Simulation summary

crystal, system, theory, remark, binding energy per atom relative to isolated adatoms (positive = bound) [eV], ΔE for detaching one adatom to infinite separation on the surface [eV], energy per atom above the bulk-metal reference [eV], "cohesive energy per atom of the adsorbed cluster, including its bonding to the surface, vs. free atoms (positive = bound) [eV]"
cluster of 3 Pt atoms on the clean Ti termination of TiN(111), "putative global minimum, unreacted with the surface", RPBE, the same calculation in r2SCAN+rVV10 missed its lab check; the slab's magnetism may be an artefact, 0.05, 0.12, -1.39, 6.22